First-principles data

When Al(iPr-amd)(C$_2$H$_5$) adsorbed on Al-terminated Ni$_2$Al$_3$(10$\bar{1}$1) (iPr-amd: N,N'-diisopropylacetamidinate) is calculated with RPBE//rev-vdW-DF2 (remark: the same calculation in rev-vdW-DF2 missed its lab check), the energy of formation from Al(s), CH$_4$(g), NH$_3$(g) and H$_2$(g) is 9.05 eV.